Computed values

Within r2SCAN+D3(BJ), monoclinic ordered Hf0.5Zr0.5Si0.5Ge0.5O4 in Pm is found to have an energy of mixing from HfZrSi2O8 and HfZrGe2O8 in the Pm structure of 13.37 meV/atom.